Simulation summary

We ran DFT-r2SCAN on Fe₁₂GaN₄ [#204] and found that its V/N is 11 A^3/atom. We ran DFT-HSE06 on Li7O2N [R3m] and found that its V/N is 9 A^3/atom.